First-principles data

crystal  symmetry  theory  remark  result
La3AuO  Pm-3m  r²SCAN+rVV10  -  ρ 8.50 g/cc; signed distance to the hull of all other phases (positive above) 113 meV/atom; cohesion energy 5.38 eV atom⁻¹; Fermi-level density of states 0.73 per eV per atom
BaPdSb2  Cmcm  r²SCAN+rVV10  -  G-modulus 28 GPa; Young's modulus 72 GPa
Ca5Pb2VBr16  Cm  HSEsol  the magnetic order is undecided  largest atomic magnetic moment 2.58 μ_B; saturation magnetization 0.04 T; FM stabilisation energy against the most favourable competing order -1 meV per magnetic atom
wurtzite-derived Zn3WN4  -  DFT-HSE06  -  electron complexity factor (HSE06) 1.1; HSE06 conduction-band effective mass in the light-mass direction 0.67 mₑ; effective mass m* of electrons along the axis of largest mass from the HSE06 hybrid functional 1.41 mₑ; minimum vertical separation between the two lowest conduction bands near the CBM (HSE06) 0.02 eV; assured Fermi surface complexity factor for electrons from HSE06 1.1; assured HSE06 electron DOS effective mass 0.93 mₑ
triclinic Ag8Hf4NbO4(PO4)7  P1  r²SCANh  -  volume per atom 14.5 Å³/atom
monoclinic Ge7F16  Cc  DFT-r2SCAN  -  ρ 3.88 g/cc; signed distance to the hull of all other phases (positive above) 3 meV/atom; cohesion energy 4.07 eV atom⁻¹
cubic Li3Tl  Fm-3m  DFT-r2SCAN  -  ρ 5.09 g/cc; signed distance to the hull of all other phases (positive above) -7 meV/atom; cohesion energy 1.96 eV atom⁻¹; Fermi-level density of states 0.36 per eV per atom
orthorhombic V2Al5Ge5  Cmcm  DFT-PBEsol  -  G-modulus 68 GPa; Young's modulus 167 GPa